Simulation summary

MnPdNi (space group C2/m), at 5 GPa
functional: DFT (PBEsol)
density of states within about 0.2 eV of the Fermi level: 0.997 states/eV per atom
spin polarisation near the Fermi level: 9.28 %
largest spin moment on one atom: 3.409 μB

Nb3Zr2W3 (space group Immm, #71), in the Nb3V2W3 lattice
functional: r2SCAN meta-GGA
density of states within about 0.2 eV of the Fermi level: 0.847 states/eV per atom
shear modulus (Hill average): 75.67 GPa
Young's modulus (Hill average): 207.8 GPa
Poisson's ratio (Hill average): 0.373
longitudinal speed of sound in a polycrystal: 5.342 km/s
transverse speed of sound in a polycrystal: 2.401 km/s

HfRh4Zn2Si (space group P4/mmm)
functional: HSE06 hybrid DFT
density of states within about 0.2 eV of the Fermi level: 0.157 states/eV per atom
shear modulus (Hill average): 84.99 GPa
Young's modulus (Hill average): 225.3 GPa
elastic constant C11: 324.9 GPa
elastic constant C12: 135.8 GPa
elastic constant C13: 184.7 GPa

ordered Hf0.2Ti0.8N (space group Immm, #71), +0.5% uniaxial deformation along [010]
functional: rev-vdW-DF2
density of states within about 0.2 eV of the Fermi level: 0.417 states/eV per atom

Ta3VAu2 (space group P1, #1)
functional: vdW-DF3-opt1
density of states within about 0.2 eV of the Fermi level: 0.727 states/eV per atom

TaMoN2 (space group Pmma)
functional: TM
density of states within about 0.2 eV of the Fermi level: 0.473 states/eV per atom

Ni3AuCu2Sn2 (space group Amm2, #38)
functional: BEEF-vdW
density of states within about 0.2 eV of the Fermi level: 0.545 states/eV per atom

HfNbPtS6 (space group P3m1, #156), (0001)-plane biaxial strain: -4.5%
functional: HSE12s
density of states within about 0.2 eV of the Fermi level: 0.186 states/eV per atom

BaAuP (space group P-6m2, #187), +1% uniaxial deformation along [0001]
functional: DFT-LDA
density of states within about 0.2 eV of the Fermi level: 0.168 states/eV per atom
energy relative to the unstrained cell: 0.758 meV/atom
uniaxial stress, positive in tension: 0.787 GPa

Li2RhGa (space group F-43m, #216), (001)-plane biaxial strain: +2.4%
functional: GW (G₀W₀@PBEsol)
density of states within about 0.2 eV of the Fermi level: 0.347 states/eV per atom
mean Fermi velocity: 7.349 10⁵ m/s

Ni3Pt2Ag (space group Cm, #8), in the Ru3Pt2Ag lattice
functional: GAM
density of states within about 0.2 eV of the Fermi level: 1.604 states/eV per atom
spin polarisation near the Fermi level: -79.75 %
largest spin moment on one atom: 0.839 μB

ordered TiSi0.5Ge0.5 (space group Pmmm, #47), [001]–[100] shear strain: +1.5%
functional: DFT-LDA
density of states within about 0.2 eV of the Fermi level: 0.575 states/eV per atom
mean Fermi velocity: 3.812 10⁵ m/s
energy relative to the unstrained cell: 0.608 meV/atom
shear stress: 0.914 GPa

Ba2PtCu (space group R3m, #160)
functional: DFT-LDA
density of states within about 0.2 eV of the Fermi level: 0.943 states/eV per atom
mean Fermi velocity: 2.903 10⁵ m/s

Ta2GaC MAX phase, (0001)-plane biaxial strain: +2%
functional: r2SCAN meta-GGA
density of states within about 0.2 eV of the Fermi level: 0.398 states/eV per atom
energy relative to the unstrained cell: 9.293 meV/atom
mean in-plane stress, positive in tension: 4.976 GPa

bismuth-IV (space group Cmce, #64), -3% uniaxial deformation along [010]
functional: DFT (PBEsol)
density of states within about 0.2 eV of the Fermi level: 0.553 states/eV per atom
uniaxial stress, positive in tension: -1.672 GPa

BaRh2Sn (space group P63/mmc, #194)
functional: DFT (PBEsol)
density of states within about 0.2 eV of the Fermi level: 0.674 states/eV per atom
energy relative to the R-3m structure: 5.38 meV/atom

CrPt6Pb (space group P4/mmm, #123)
functional: OFR2
density of states within about 0.2 eV of the Fermi level: 1.055 states/eV per atom
spin polarisation near the Fermi level: 50.96 %
largest spin moment on one atom: 2.904 μB

SnSe2 (space group R3m), at 0.5 GPa
functional: DFT-LDA
density of states within about 0.2 eV of the Fermi level: 0.351 states/eV per atom
mean Fermi velocity: 5.616 10⁵ m/s

VCrB2 (space group Amm2), on the lattice of TiVB2
functional: TM
density of states within about 0.2 eV of the Fermi level: 0.623 states/eV per atom
mean Fermi velocity: 3.067 10⁵ m/s

Ta2ReS4Se2 (space group P3m1, #156)
functional: r²SCAN+D3(BJ)
remark: doubtful: the run may have ended in a false, metastable or unconverged electronic or spin state
density of states within about 0.2 eV of the Fermi level: 0.643 states/eV per atom
spin polarisation near the Fermi level: 16.16 %
largest spin moment on one atom: 0.601 μB

ordered CoS0.25Te0.75 (space group P4mm, #99)
functional: TPSS
density of states within about 0.2 eV of the Fermi level: 1.055 states/eV per atom

AuPb4P2 (space group C2/m, #12)
functional: r²SCAN+SOC
density of states within about 0.2 eV of the Fermi level: 0.319 states/eV per atom

FeMnPtAu5 (space group Pmm2, #25)
functional: HSE06 hybrid DFT
density of states within about 0.2 eV of the Fermi level: 0.290 states/eV per atom
spin polarisation near the Fermi level: -12.48 %
largest spin moment on one atom: 4.488 μB

Nb8Fe (space group Fmmm)
functional: MS0
density of states within about 0.2 eV of the Fermi level: 0.976 states/eV per atom

CuIn5 (space group P4/mmm)
functional: r²SCAN+D3(BJ)-ATM
remark: doubtful
density of states within about 0.2 eV of the Fermi level: 0.435 states/eV per atom

LaY4 (space group Cmmm)
functional: MS-PBEl
density of states within about 0.2 eV of the Fermi level: 1.633 states/eV per atom
energy relative to the R-3m structure: 0.82 meV/atom

Sr2Cu2Al (space group R-3m, #166), (0001)-plane biaxial strain: -1.2%
functional: OFR2
density of states within about 0.2 eV of the Fermi level: 0.689 states/eV per atom

Fe5Ge2 (space group C2/m), no spin
functional: vdW-DF-cx
density of states within about 0.2 eV of the Fermi level: 1.413 states/eV per atom

YbRuIn2 (space group Cmcm, #63)
functional: DFT (PBEsol)
density of states within about 0.2 eV of the Fermi level: 1.929 states/eV per atom

Sn2TiTe2Se4 (space group C2/m, #12), (001)-plane biaxial strain: -1%
functional: HSE06 hybrid DFT
density of states within about 0.2 eV of the Fermi level: 0.140 states/eV per atom

Pb3Ge2Sn (space group I-4m2, #119)
functional: DFT-LDA
density of states within about 0.2 eV of the Fermi level: 0.264 states/eV per atom

Sr2Fe4GeP3 (space group Amm2, #38), [100]–[010] shear strain: +0.75%
functional: DFT (PBEsol)
density of states within about 0.2 eV of the Fermi level: 0.535 states/eV per atom
energy relative to the unstrained cell: 0.226 meV/atom
shear stress: 0.620 GPa